DFT results

* CaLaRh4In2 (#187), (11-20) slab, 11.3 Å thin film: r²SCAN density of states N(E) averaged over approximately E_F ± 0.2 eV 0.682 states/eV per atom
* V2Rh3 (#71): HSEsol density of states N(E) averaged over approximately E_F ± 0.2 eV 0.687 states/eV per atom